A (20-21) slab of Sc3As2Te (No. 194) was studied in DFT-r2SCAN, where its surface energy equals 0.98 J/m².
A (11-26) slab of Nb3Mo2B12 (No. 166) was studied in DFT-r2SCAN, where its surface energy equals 2.31 J/m².
Within r²SCAN+U, Fe2Pt2O7 (No. 2) is found to have an energy above competing phases of 16 meV/atom.
Within a photodiode's simulation (drift-diffusion, with HSE06's gap and AMSET on r²SCAN's bands), ZnIrSbSeS (No. 29) (wavelength: 430, thickness: 500, diameter: 20, bias: 1.2, gap: HSE06, bands: semilocal) is found to have a photodiode bandwidth of 8.17 GHz, a quantum efficiency at 430 nm of 100 %, a bandwidth-efficiency product of 8.17 GHz and a saturation current density of 1422.9 A/cm².